{"formula": "amorphous SiO2 with 4.1 OH/nm²", "case": "TaCl5 adsorbed on a full inhibitor layer of (dimethylamino)trimethylsilane (bound by SiMe3(NMe2) + H* → SiC3H9* + C2H7N; 2.8 per nm²), less one molecule per cell,, 10 Pa gas pressure, 1.45 nm² cell", "xc": "transition-state theory on rev-vdW-DF2//r²SCAN+rVV10", "remark": "not checked against measurements; one patch of a glass that a learned potential made; the slab has a lower form; with estimated vibrations", "log10 θ_mol,eq (fractional, non-reactive) at 400 °C": -8.9}
{"formula": "clean Ru(0001) surface", "case": "bis(ethylcyclopentadienyl)ruthenium adsorbed on a full inhibitor layer of 2,2,6,6-tetramethyl-3,5-heptanedione (enol) (bound by Hthd → C11H19O2* + ½ H2; 1.9 per nm²), less one molecule per cell,, 10 Pa gas pressure, 1.57 nm² cell", "xc": "transition-state theory on r²SCAN+rVV10", "remark": "not checked against measurements; the inhibitors move aside, over an unknown barrier; with estimated vibrations", "log10 θ_mol,eq (fractional, non-reactive) at 250 °C": -0.1}
{"formula": "amorphous Si3N4 with 4.3 NH2 and 4.3 NH per nm²", "case": "tricarbonyl(cycloheptatriene)molybdenum adsorbed, 1.16 nm² cell, gas at 10 Pa", "xc": "transition-state theory on r²SCAN+rVV10", "remark": "not checked against measurements; one patch of a glass that a learned potential made; the slab has a lower form", "log10 θ_mol,eq (fractional, non-reactive) at 250 °C": -5.8}
{"formula": "amorphous Al2O3 with 7.2 OH/nm²", "case": "bis(tert-butylimido)bis(dimethylamido)molybdenum adsorbed on a full inhibitor layer of ethanol (bound by EtOH + OH* → C2H5O* + H2O; 5.4 per nm²), less one molecule per cell,, 10 Pa gas pressure, 1.11 nm² cell", "xc": "transition-state theory on optB88-vdW//r²SCAN+rVV10", "remark": "not checked against measurements; crowded by its periodic images; one patch of a glass that a learned potential made; the slab has a lower form; with estimated vibrations", "log10 θ_mol,eq (fractional, non-reactive) at 250 °C": -3.4}
{"formula": "clean W(110) surface", "case": "Mo(CO)6 adsorbed on a full inhibitor layer of acetylacetone (enol) (bound by Hacac → C5H7O2* + ½ H2; 2.7 per nm²), less one molecule per cell,, 10 Pa gas pressure, 1.48 nm² cell", "xc": "transition-state theory on optB88-vdW//r²SCAN+rVV10", "remark": "not checked against measurements; the adsorbed molecule has taken so much charge that it has all but reacted; with estimated vibrations", "log10 θ_mol,eq (fractional, non-reactive) at 250 °C": 0.0}